Computed values

DFT-LDA predicts that PbZnSe2 (space group Cm) has a conduction-band effective mass of 0.14 m₀.

PBE+D4 predicts that SrCd2As2 (space group P-3m1) has a V/N of 25.7 Å^3/atom.